Simulation summary

Formula, Symmetry, Case, Functional, Remark, Result
Mo3VS3Te5, P1, "W substituting for Mo (site 1 of 3), 1 in 6", r2SCAN+SOC, -, DOS within ~0.4 eV of E_F 0.310 states/eV per atom
Ba2SnBi2 intermetallic, No. 71, "(001) slab, slab thickness = 5.1 Å", r²SCAN, -, specific surface energy 0.72 J/m²
Ti4C2PSe, No. 187, "neutral point defect V_Ti (site 1 of 2), periodic cell with 32 atoms", r²SCAN, -, average nearest-neighbor outward relaxation at the defect site 0.109 Å; displacement d_max of the most displaced host atom 0.110 Å
BaAlGeF, P4/nmm, "(101) surface, 3.9 Å film", r2SCAN+SOC, doubtful: it includes the strain energy of another functional's geometry, specific surface energy 0.65 J/m²
ordered TiPtGe0.6Si0.4, No. 8, "point defect P_Si (site 2 of 2), 1 out of 6", r2SCAN+rVV10, doubtful, total magnetic moment per cell 1 μB; largest atomic spin magnetic moment 0.307 μB
MnCo5 intermetallic, No. 38, -, GGA-PBEsol, doubtful, density ρ 9.521 g/cm³; average nearest-neighbor distance ⟨d_NN⟩ 2.407 Å; unit cell dimension a 3.912 Å; b 2.446 Å; c 12.74 Å; mean Co–neighbor distance (12 nearest neighbors) 2.432 Å
ordered W0.6Mo0.4S2, -, two-dimensional crystal, GGA-PBEsol, -, ionization potential 5.83 eV
D019 Co3Pt(0001) surface, -, slab thickness = 4.1 Å, r2SCAN+SOC, -, total magnetic moment per atom 1.64 μ_B/atom
Cs5Hg19 intermetallic, No. 87, "point defect Au_Hg (4-fold site), 1 out of 19", r2SCAN+SOC, doubtful: it includes the strain energy of another functional's geometry, substitution energy 0.04 eV
Y5AgZn2 intermetallic, No. 69, "point defect Ca_Y (15-fold site), 1 out of 20", HSE, -, DOS within ~0.4 eV of E_F 0.824 states/eV per atom
RuSbP, No. 31, "neutral point defect V_Ru, periodic cell with 24 atoms", r²SCAN, -, average nearest-neighbor outward relaxation at the defect site -0.038 Å; displacement d_max of the most displaced host atom 0.153 Å
RbKAg2Te2, P-3m1, "Pb substituting for Ag, 1 in 8", HSE, doubtful: it includes the strain energy of another functional's geometry, substitution energy 1.44 eV
Fe6GaGe, Amm2, -, GGA-PBEsol, -, density ρ 8.494 g/cm³; average nearest-neighbor distance ⟨d_NN⟩ 2.486 Å; mean Ge–neighbor distance (12 nearest neighbors) 2.560 Å; mean Ga–neighbor distance (12 nearest neighbors) 2.561 Å
Sr3Ga2As4, C2/m, "Cd substituting for Ga, 1 in 6", AM05, doubtful: it includes the strain energy of another functional's geometry, substitution energy 0.30 eV
half-Heusler TiNiSb, -, -, v2-sregTM, -, DOS within ~0.2 eV of E_F 1.029 states/eV per atom; mean Fermi velocity ⟨v_F⟩ 2.563 10⁵ m/s
TaTe2 (tantalum telluride), No. 160, "two-dimensional crystal, N = 3 layers", HSE03+SOC, -, WF 5.01 eV
Zr5Al2Sn intermetallic, No. 69, -, r²SCAN, -, unit cell dimension a 10.44 Å; b 10.44 Å; c 12.56 Å
Y4Ga2N (yttrium gallium nitride), No. 139, "(001) slab, slab thickness = 14.8 Å", GGA-PBEsol, -, WF 2.86 eV
Zr2MoGe2 (zirconium molybdenum germanide), No. 127, "(100) slab, slab thickness = 13.6 Å", GGA-PBEsol, -, WF 3.99 eV
ordered AlP0.5As0.5(110) surface, No. 122, slab thickness = 7.9 Å, GGA-PBEsol, -, ionization potential 5.59 eV
ZrPtSi (zirconium platinum silicide), No. 189, -, PET-MAD-S 1.6+D3(BJ) (machine-learned potential), -, K_0 175 GPa
SrAuBiSe3, P21/m, "neutral Se vacancy (next to 2 Bi, 2 Se and 3 Sr), 24-atom cell", r²SCAN, -, calculated HOMO-LUMO gap 0.000 eV
Li3Ba3SbBi2, P-62m, -, HSE, -, electron band mass 0.29 m_e
CsMnVCl6 (cesium manganese vanadium chloride), No. 149, "neutral point defect Cu_i, periodic cell with 27 atoms", r²SCAN, doubtful, DOS within ~0.4 eV of E_F 0.268 states/eV per atom